{"compound": "MoSi", "space_group": "P213", "method": "r²SCAN", "volume [Å³ per atom]": 14.3}
{"compound": "V4BeSiSb2", "space_group": "I4/mcm, #140", "method": "r²SCAN", "volume [Å³ per atom]": 15.6}
{"compound": "CsAu5S4", "space_group": "P2/m, #10", "method": "HSEsol", "volume [Å³ per atom]": 26.6}
{"compound": "Ba3Tc2O7", "space_group": "I4/mmm, #139", "method": "HSE", "volume [Å³ per atom]": 14.4}